Calculated properties

LAK with a full core hole on r2SCAN geometries predicts that an O atom (neighbours Ga at 1.87 Å (which has 5 O), Zn at 1.97 Å (4 O), In at 2.18 Å (6 O), In at 2.49 Å (6 O)) in amorphous In-Ga-Zn-O (In:Ga:Zn = 2:1:3) (sample 6, generated by quenching, no defect introduced, smeared by 1 eV, energy axis anchored to the peak position measured for ZnO) (remark: such values missed their lab check; a learned potential made the glass) has an O K-edge NEXAFS peak position (5th of 5) of 546.0 eV.
r2SCAN with a full core hole predicts that an O atom (neighbours Ga at 1.90 Å (which has 4 O), Ga at 1.93 Å (5 O), Zn at 2.05 Å (6 O), Zn at 2.12 Å (4 O)) in amorphous oxide of Ga and Zn in the atomic ratio 2:1 (sample 1, generated by quenching, no defect introduced, smeared by 1 eV, energy axis anchored to the peak position measured for ZnO) (remark: such values missed their lab check; a learned potential made the glass) has an O K-edge NEXAFS peak position (5th of 5) of 546.3 eV.